Task: estimate the hybrid DFT (HSE06) result for a V_N-B_Al pair in wurtzite aluminum nitride (space group P63mc, No. 186) (charge 0, spin 1/2, about Cs symmetry, nucleus: N with 1 B at 1.62 Å and 3 Al at 1.91 to 1.94 Å, 1.62 Å from the atom with the most spin, mean of 2 alike).
Answer: isotropic hyperfine parameter A_iso of ¹⁴N 9.22 MHz, ¹⁴N anisotropic hyperfine constant b (A∥ = a + 2b) 1.68 MHz, ¹⁴N quadrupole coupling constant e²qQ/h 1.41 MHz, electric field gradient asymmetry parameter 0.25, Voronoi spin population of the atom 0.035 electrons and s-orbital spin population in the atom's PAW sphere 0.003 electrons